Simulation summary

compound & functional & smallest commensurate supercell area on 4H-SiC(0001) with strain ≤ 2% [Å²] \\
\hline
NASICON-type KHf2(PO4)3 & r2SCAN & 205 \\